Computed values

| Crystal | System | Theory | Remark | Result |
|---|---|---|---|---|
| isolated system of one neutral sulfur atom and one neutral selenium atom | lowest electronic state found, head-on collision, vs. center-of-mass energy | scalar-relativistic MP2 | not checked against measurements | distance of closest approach at 1 eV 1.605 angstrom; distance of closest approach at 3 eV 1.550 angstrom; distance of closest approach at 10 eV 1.429 angstrom; distance of closest approach at 30 eV 1.250 angstrom; distance of closest approach at 100 eV 0.990 angstrom; distance of closest approach at 300 eV 0.734 angstrom |
| amorphous In-Zn oxide (In:Zn = 1:1) | random atom, defect-free | r2SCAN ΔSCF | not checked against measurements; a learned potential made the glass | mean In 3d core-level binding-energy shift over 8 sites (relative to the In mean in the defect-free film) 0.18 eV; XPS binding-energy shift of In 3d from the indium average in the defect-free film (lowest value among 8 sites) -0.24 eV; maximum ΔE_B(In 3d) over 8 sites, referenced to the mean for In in the defect-free film 0.62 eV; 1σ spread of the In 3d core-level binding-energy shift over 8 sites 0.30 eV; average In 3d binding energy shift of the 3 In atoms coordinated by 5 O, with respect to the In average in the defect-free film 0.13 eV; average In 3d binding energy shift of the 5 In atoms coordinated by 6 O, with respect to the In average in the defect-free film 0.21 eV |